Computed values

* Ba6BiS2I3 (space group C2/m, No. 12): r²SCAN+rVV10 states at Fermi level with spin-orbit coupling 0.39 per eV per atom